Formula; Symmetry; Case; Functional; Remark; Result
YAgSe2; C2/m; -; PET-OMAD-S (machine-learned potential); -; "Hill shear modulus 19.10 GPa; Hill-averaged Young's modulus 49.96 GPa; highest Gamma-point phonon wavenumber of the calculated cell 198.9 1/cm; Poisson's ratio (Voigt–Reuss–Hill average) 0.307; aggregate compressional wave velocity VP 3.414 km/s; transverse elastic wave velocity in the polycrystal 1.800 km/s"
Ag2AsPN4; I-4; -; DFT-PBEsol; -; calculated E_gap 1.16 eV
Ru5Ge; P2/m; uniaxial strain ∥ [010]: +1%; DFT-r2SCAN; -; "a-axis lattice constant 3.761 Å; b-axis lattice constant 3.822 Å; lattice constant c 6.063 Å; mass per unit volume 11.58 g/cm^3; ⟨dNN⟩ 2.608 Å; smallest first-neighbour distance of germanium 2.681 Å"
AgHg2BS4; I-4; -; PET-OMat-S (machine-learned potential); -; "Hill shear modulus 18.25 GPa; Hill-averaged Young's modulus 49.80 GPa; elastic stiffness c11 79.83 GPa; elastic stiffness c12 51.65 GPa; elastic stiffness c13 51.37 GPa; elastic stiffness c33 80.96 GPa"
CeAg2Cd; Fm-3m; -; SevenNet-0 (machine-learned potential); -; lowest ω_opt(Γ) (< 0 if imaginary) 69.42 1/cm
GaInAsSb; P3m1; -; DFT-r2SCAN; without LO-TO splitting; ω_max(Γ) 254 1/cm
ZnO; P63mc; +0.5% biaxial strain in the (11-20) plane; PET-MAD-S 1.6 (machine-learned potential); -; lowest ω_opt(Γ) (< 0 if imaginary) 30.04 1/cm
MgAl2GeO6; R3; lattice parameters set to MgAl2SnO6 values; r2SCAN+D3(BJ)-ATM; -; calculated Eg^dir 4.599 eV
CaZrHf2O7; C2; (001)-plane biaxial strain: +2%, cell clamped out of plane; DFT-HSE06; without LO-TO splitting; ω_max(Γ) 816 1/cm
MnFe2; Cmcm; (100)-plane biaxial strain: -2.4%; MEAM (force field); -; volume 11.7 Å³ per atom
Zr3IrRh2Zn3; P-62m; -; DFT-HSE06; -; volume 16.7 Å³ per atom
Mg2HfIn; P4/mmm; -; DFT-PBEsol; -; "DOS within ~0.2 eV of EF 0.444 states/eV per atom; average electron speed at the Fermi level 5.053 10⁵ m/s; Hill shear modulus 46.94 GPa; Hill-averaged Young's modulus 115.9 GPa; elastic stiffness c11 117.6 GPa; elastic stiffness c12 68.54 GPa"